DFT results

Task: estimate the r²SCAN+rVV10 result for the reaction O-WCl4* + N2H4 → O-WCl3(NHNH2)* + HCl (co-reactant's ligand exchange; following O-H* + WCl5 → O-WCl4* + HCl; the grafted W is bonded to one O and one OH of the surface) on hydroxylated α-cristobalite SiO$_2$(101) with 4.9 single silanols per nm² (slab model with a 1.63 nm² lateral cell) (remark: the saddle may be that of another motion).
Answer: W-N distance at the transition state (a bond that the reaction forms) 2.06 Å, H-O distance at the transition state (a bond that the reaction forms) 0.98 Å, H-Cl distance at the transition state (a bond that the reaction forms) 1.29 Å, N-H distance at the transition state (a bond that the reaction breaks) 1.87 Å, O-H distance at the transition state (a bond that the reaction breaks) 2.67 Å and W-Cl distance at the transition state (a bond that the reaction breaks) 2.73 Å